Computed values

Calculations on an antiparallel bilayer of boron phosphide on MoS2 midway between AbA Ba and AbA Cb stacking (sites lettered from the bottom, anions in capitals, strained to a common lattice) with rev-vdW-DF2 (remark: not checked against measurements; sensitive to the choice of valence shells) yield an energy relative to AbA Ba stacking of -5.45 meV per unit cell and an interlayer spacing between the facing atomic planes of 3.406 Å.
With rev-vdW-DF2 in Quantum ESPRESSO on VASP's geometries, we obtain for an antiparallel bilayer of boron phosphide on WS2 midway between AbA Ba and AbA Cb stacking (sites lettered from the bottom, anions in capitals, strained to a common lattice) (remark: not checked against measurements; sensitive to the choice of valence shells) an energy relative to AbA Ba stacking of -5.30 meV per unit cell.